Within HSE, Pb7Si3 in R3m is found to have a calculated band gap of 0.0 eV.

Within HSE, CsAg2CeCl6 in R3 (on the lattice of CsNa2CeCl6) is found to have a net moment of 0.1 μB per atom.

Cs2MgCl4 in I4/mmm was studied in GGA-PBEsol, where its static permittivity equals 7.

Ti2NbSi3 in P-6m2 was studied in r²SCAN, where its resistivity times mean free path, ρλ (along c) equals 36.07 10⁻¹⁶ Ω m².

As2SSe2 in R-3m (+3% biaxial strain in the (0001) plane, other dimensions held) was studied in DFT-LDA (remark: without LO-TO splitting), where its top optical phonon equals 248 cm⁻¹.

InAl3P3As in Pmm2 (at 1.5 GPa) was studied in GGA-PBEsol, where its static permittivity equals 11.

Within SevenNet-l3i5 (machine-learned potential), MnFeInGa in Pmmm (-1% biaxial strain in the (010) plane) (remark: doubtful: it relaxed to a cell whose proportions differ from the given one's by over 8%) is found to have an energy relative to the unstrained cell of 0.817 meV/atom and a mean in-plane stress, positive in tension of -0.901 GPa.

Within rev-vdW-DF2, TaSn in I4/mmm (on the lattice of VSn) is found to have a density of states within about 0.2 eV of the Fermi level of 0.809 states/eV per atom and a mean Fermi velocity of 4.037 10⁵ m/s.

Within PET-OMat-S (machine-learned potential), InAl2N3 in P3m1 (+1.5% biaxial strain in the (10-10) plane) is found to have a volume of 13 Å³ per atom.

Within r²SCAN+D3(BJ), gallium antimonate in F-43m is found to have an energy of formation of -1.4 eV per atom.

Hf2MoSiC4 in P3m1 (+2.25% uniaxial strain along [1-100]) was studied in r²SCAN, where its density of states within about 0.2 eV of the Fermi level equals 0.278 states/eV per atom, its energy relative to the unstrained cell equals 4.223 meV/atom and its uniaxial stress, positive in tension equals 4.359 GPa.

Within AM05, Ba4Mg2BiAsSb2 in Pm (remark: doubtful: it includes the strain energy of another functional's geometry) is found to have an energy of formation of -0.9 eV per atom.